Simulation summary

We ran r²SCAN+rVV10 on CO2 on θ = 0.25 ML O (hcp hollows, 2×2) on Ru(0001) (molecularly adsorbed at 0.99 per nm²) and found that its shortest interfacial O-Ru bond, adsorbate O to substrate Ru is 2.40 Å and its largest C-O bond length change upon adsorption is 0.012 Å.